Simulation summary

## LiHf3Rh4 (P4/mmm)
DFT-r2SCAN results
bulk modulus: 158 GPa

## Bi₂ZnO₅ (Pbca, orthorhombic), interstitial H atom (Hᵢ)
the study of a defect in DD-RSH-CAM (with r2SCAN's lattice and size correction) results
acceptor charge transition level (CTL) of the defect above EV in DD-RSH-CAM: 1.82 eV
deepest defect level from the nearest band edge (DD-RSH-CAM): 0.37 eV
DD-RSH-CAM donor level of Hi below the conduction band minimum: 0.37 eV
E_f(H_i⁺) at the VBM (DD-RSH-CAM, relative to H₂ gas): -2.55 eV

## RbKTe2 (Pmc21)
r2SCAN+rVV10 results
shear modulus G: 11 GPa
Young's modulus: 27 GPa

## full-Heusler Co₂MnAl (110)
DFT-r2SCAN results
remark: on (110), next to Mn
r2SCAN activation energy for dissociation of adsorbed H₂: 0.00 eV
transition-state energy ETS for dissociative adsorption of H₂ (r²SCAN): -0.11 eV

## NiTeO₄ (P2₁/c, monoclinic)
r2SCAN+U results
theoretical direct band gap: 1.77 eV

## Hf₂₄Ge₁₅Bi (Imm2, orthorhombic), dilute Bi impurity
DFT-r2SCAN results
dopant solution energy: 0.96 eV
dopant ΔH_sol at saturation: 0.96 eV
impurity relaxation volume Ω_rel: 11.8 Å³
vacancy–solute binding energy Eb: 0.67 eV

## Y₃C₂ (P-3m1, trigonal)
DFT-r2SCAN results
ΔEf: -0.4 eV/atom

## ScIr₂O₆ (P2₁/m, monoclinic)
DFT-r2SCAN results
remark: the magnetic order is undecided
highest magnetic moment on any atom: 0.20 μ_B
saturation magnetisation μ_0M_s: 0.00 T
energy gain of the FM state over the most stable alternative spin configuration: -1 meV per magnetic atom